Simulation summary

r²SCAN+rVV10 predicts that a slab model of the orthorhombic Pca21 HfO<sub>2</sub> (101) surface (free-standing, 8 cation layers) (polarization along c, HF adsorbed on both sides, 3 per side per 36 Å² surface cell) (remark: not checked against measurements; it may have no barrier to the lower form; only metastable) has a spacing between cation layers 7 and 8 (counted from the polarization's positive face) of 1.917 Å.
r²SCAN+rVV10 predicts that a slab model of the orthorhombic Pca21 Hf<sub>0.5</sub>Zr<sub>0.5</sub>O<sub>2</sub> (101) surface (free-standing, 8 cation layers) (P along c, Hf and Zr ordered on alternate planes, adsorption of 1 × (Cl⁻ on the positive side, H⁺ on the negative side) per 37 Å²) (remark: not checked against measurements) has a spacing between cation layers 7 and 8 (counted from the polarization's positive face) of 1.629 Å.